{"compound": "Ta2NbB2 (tantalum niobium boride)", "space_group": "Cmmm, orthorhombic", "method": "DFT-r2SCAN", "cell volume per atom [Å³ per atom]": 12.6}
{"compound": "Zn2I3Cl3(11-2) slab", "space_group": "C2, monoclinic", "method": "DFT-r2SCAN", "surface energy σ [J m-2]": 0.16}